DFT results

Crystal & Symmetry & Functional & Result \\
\hline
C16H15N3O2 & Cc, no. 9 & r²SCAN+rVV10 & average Bader volume of C 9.8 Å3; average Bader volume of H 5.8 Å3; average Bader volume of O 13.7 Å3; average Bader volume of N 12.8 Å3 \\
PbInVCl6 & P312, no. 149 & r²SCAN+U+rVV10 & average Bader volume of Pb 24.6 Å3; average Bader volume of In 31.1 Å3; average Bader volume of V 9.5 Å3; average Bader volume of Cl 32.2 Å3 \\
YNi12B6 & Cmc21 & DFT (r2SCAN) & average Bader volume of Y 14.8 Å3; average Bader volume of Ni 10.6 Å3; average Bader volume of B 7.8 Å3 \\
Y3In3TiTe8 & R-3m, no. 166 & r²SCAN+rVV10 & average Bader volume of Y 16.5 Å3; average Bader volume of In 27.6 Å3; average Bader volume of Ti 12.0 Å3; average Bader volume of Te 43.2 Å3 \\
Pd6Au5Zn & Cmmm & DFT (r2SCAN) & average Bader volume of Pd 15.4 Å3; average Bader volume of Au 17.5 Å3; average Bader volume of Zn 11.5 Å3 \\
Ir3Zn5 & I4/mmm & DFT (r2SCAN) & average Bader volume of Ir 18.5 Å3; average Bader volume of Zn 10.6 Å3 \\
ScHf5Rh6 & Cmmm, no. 65 & DFT (r2SCAN) & average Bader volume of Sc 10.2 Å3; average Bader volume of Hf 13.3 Å3; average Bader volume of Rh 21.5 Å3 \\
tungsten diboride (WB2) & R-3m, no. 166 & DFT (r2SCAN) & average Bader volume of W 12.4 Å3; average Bader volume of B 7.5 Å3 \\
C14H11Cl2NO & Cc & r²SCAN+rVV10 & average Bader volume of C 10.1 Å3; average Bader volume of H 6.2 Å3; average Bader volume of O 16.5 Å3; average Bader volume of N 14.0 Å3; average Bader volume of Cl 29.8 Å3 \\
Sc3AsS2 & P-3m1, no. 164 & DFT (r2SCAN) & average Bader volume of Sc 10.9 Å3; average Bader volume of As 28.4 Å3; average Bader volume of S 25.4 Å3 \\
Ni2Co3O8 & P-1 & r²SCAN+U & average Bader volume of Ni 8.8 Å3; average Bader volume of Co 6.7 Å3; average Bader volume of O 10.6 Å3 \\
LaIrAl11 & C2/m & DFT (r2SCAN) & average Bader volume of La 22.1 Å3; average Bader volume of Ir 38.0 Å3; average Bader volume of Al 14.8 Å3 \\
Ba2LaTe3 & P-3m1, no. 164 & r²SCAN+rVV10 & average Bader volume of Ba 29.3 Å3; average Bader volume of La 25.7 Å3; average Bader volume of Te 50.6 Å3 \\
ordered Hf0.5Zr0.5Mn2 & P63mc, no. 186 & DFT (r2SCAN) & average Bader volume of Hf 16.4 Å3; average Bader volume of Zr 15.6 Å3; average Bader volume of Mn 16.3 Å3 \\
Mg2Ag6Al & P42/mnm, no. 136 & DFT (r2SCAN) & average Bader volume of Mg 5.9 Å3; average Bader volume of Ag 21.7 Å3; average Bader volume of Al 11.9 Å3 \\
CrTa2O6 & C2/m & r²SCAN+U & average Bader volume of Cr 10.7 Å3; average Bader volume of Ta 9.6 Å3; average Bader volume of O 13.7 Å3 \\